formula, symmetry, system, functional, remark, highest Γ-point phonon frequency [1/cm]
Y₂ScInN₄, "Cmmm, #65", at 8 GPa, DFT (PBEsol), without LO-TO splitting, 647